{"formula": "Nb4SnB2S", "sg": "P-6m2, no. 187", "xc": "r²SCAN", "magnetic moment [μB per atom]": 0.0}
{"formula": "germanium diphosphide", "sg": "I-42m, no. 121", "xc": "r2SCAN+rVV10", "magnetic moment [μB per atom]": 0.0}
{"formula": "VSiN3", "sg": "Cc", "xc": "r²SCAN", "magnetic moment [μB per atom]": 0.0}
{"formula": "Ba2AuTl", "sg": "Fm-3m, no. 225", "xc": "r²SCAN", "magnetic moment [μB per atom]": 0.0}
{"formula": "AgLuTe2", "sg": "P-4n2, no. 118", "xc": "r²SCAN", "magnetic moment [μB per atom]": 0.0}
{"formula": "yttrium carbodiimide", "sg": "C2/m, no. 12", "xc": "rev-vdW-DF2", "magnetic moment [μB per atom]": 0.0}
{"formula": "rhombohedral lanthanum aluminate", "xc": "r2SCAN+rVV10", "magnetic moment [μB per atom]": 0.0}
{"formula": "Ir2ZnGa", "sg": "Fm-3m", "xc": "r²SCAN", "magnetic moment [μB per atom]": 0.0}
{"formula": "Ba3GeN3H", "sg": "P-6m2, no. 187", "xc": "HSE", "magnetic moment [μB per atom]": 0.0}
{"formula": "BaSbF", "sg": "I4/mmm, no. 139", "xc": "r2SCAN+rVV10", "magnetic moment [μB per atom]": 0.0}
{"formula": "LuAl(BO3)2", "sg": "R-3, no. 148", "xc": "r²SCAN", "magnetic moment [μB per atom]": 0.0}
{"formula": "BaNdO(BO3)", "sg": "P-62m, no. 189", "xc": "PBE0", "remark": "4f moments left out", "magnetic moment [μB per atom]": 0.0}